| Crystal | System | Theory | Remark | Result |
|---|---|---|---|---|
| enol-Hacac/Co(0001) (clean surface) | coverage 1.19 per nm², intact | rev-vdW-DF2 | - | closest bonding distance of adsorbate C to surface Co 1.99 Å |
| CH3CH(CH3)NCH adsorbate on the Al/Co-terminated CoAl(110) facet | - | rev-vdW-DF2 | - | shortest interfacial C–Co bond, adsorbate C to surface Co 1.90 Å; shortest interfacial C–Al bond, adsorbate C to surface Al 2.44 Å; shortest interfacial N–Al bond, adsorbate N to surface Al 1.95 Å; shortest interfacial N–Co bond, adsorbate N to surface Co 2.03 Å; length of the longest C-N bond within the adsorbed species 1.49 Å; longest intra-adsorbate C-C bond length 1.53 Å |
| CF2 adsorbed on bare CoSi2(111), ending in a Si-Co-Si trilayer | coverage 0.91 per nm², intact | vdW-DF2 | at best metastable, as a reacted form is lower in r2SCAN+rVV10 | closest bonding distance of adsorbate C to surface Co 2.04 Å |
| CH2NC(CH3)NC adsorbate on the Co/Si-terminated CoSi(100) facet | - | rev-vdW-DF2 | - | shortest interfacial C–Co bond, adsorbate C to surface Co 1.70 Å; shortest interfacial N–Si bond, adsorbate N to surface Si 1.86 Å; length of the longest C-N bond within the adsorbed species 1.47 Å; internal C-C bond length of the adsorbate 1.49 Å |